RPBE predicts that a Rh monomer on Au(100) (remark: the same calculation in r2SCAN+rVV10 missed its lab check on barriers; the adatom is metastable, as it's lower once it enters or rearranges the surface; functionals disagree on its spin) has a hopping diffusion barrier in the easiest direction of 1.090 eV and a barrier for exchange with a surface atom of 0.188 eV.

DFT (PBEsol) gives a Sn monomer on Mo(100) (remark: the same calculation in r2SCAN+rVV10 missed its lab check on barriers) a hopping diffusion barrier in the easiest direction of 1.259 eV and a barrier for exchange with a surface atom of 1.481 eV.

r²SCAN+rVV10 predicts that one W atom adsorbed on Si(111) with each topmost Si atom capped by a single F (remark: this method missed its lab check on barriers; the search for paths was incomplete; a lower site may have been missed; the adatom is metastable, as it's lower once it enters or rearranges the surface; it may sink or react before it hops; assumes that the spin changes freely along the path; an idealized termination) has a hopping diffusion barrier in the easiest direction of 1.448 eV.

HSE06//r²SCAN+rVV10 predicts that a single Zr adatom on monolayer h-BN (remark: the same calculation in r2SCAN+rVV10 missed its lab check on barriers) has a hopping diffusion barrier in the easiest direction of 0.225 eV.

RPBE gives a single W adatom on two layers of pseudomorphic Cu on Ir(111) (remark: not checked against measurements; the adatom is metastable, as it's lower once it enters or rearranges the surface; it may sink or react before it hops; it's partly embedded in the top layer; functionals disagree on its spin; the added element's arrangement is assumed) a hopping diffusion barrier in the easiest direction of 0.226 eV and a barrier for exchange with a surface atom of 0.156 eV.

r²SCAN+rVV10 predicts that Ir/Al(111) (single adatom, 1.5% biaxial tensile strain) (remark: not checked against measurements; the adatom is metastable, as it's lower once it enters or rearranges the surface; it's partly embedded in the top layer) has a hopping diffusion barrier in the easiest direction of 0.299 eV and a barrier for exchange with a surface atom of 0.019 eV.

DFT (PBEsol) predicts that a Na monomer on Zn(0001) (remark: the same calculation in r2SCAN+rVV10 missed its lab check on barriers; a barrier under about 0.01 eV isn't resolved) has a hopping diffusion barrier in the easiest direction of 0.002 eV.